Computed values

Within r2SCAN+rVV10, one H2 molecule in Si$_{3}$N$_{4}$ with an amorphous structure (bottleneck in one glass cell, ring composition 4 Si + 4 N, center-to-nearest-atom distance 1.8 Å in the unperturbed host, shortest contact r(H···Si) = 1.87 Å) (remark: not checked against measurements; a learned potential made the glass; for the intact gas, which may also react with the glass) is found to have a permeation activation energy E$_{P}$ (maximum along the most favorable pathway through the glass, measured from the free gas) of 3.15 eV, an activation energy for diffusion, from the most stable site to the top of the easiest path through the glass of 2.98 eV and a zero-point energy correction to the permeation barrier of 0.23 eV.